A surface Co atom (bonded to 9 Co, and to C and Ga of the adsorbate; 0.2 Å above the adsorbate-free surface's top heavy atom) beside intact adsorbed GaMe3 on clean Co(0001) surface (coverage = 1.19/nm2) was studied in r2SCAN+rVV10 (remark: at best metastable, as a reacted form is lower), where its shortest bond length Co-Co equals 2.48 Å, its longest bond length Co-Co equals 2.53 Å, its bond length Co-C (to the adsorbate) equals 2.34 Å and its bond length Co-Ga (to the adsorbate) equals 2.57 Å.